Q: What does rev-vdW-DF2 give for CHNCH_ads on iridium (111)?
A: The shortest bond from adsorbate C to surface Ir is 2.00 Å, the C-H bond length within the adsorbate is 1.10 Å and the longest C-N bond length within the adsorbate is 1.38 Å.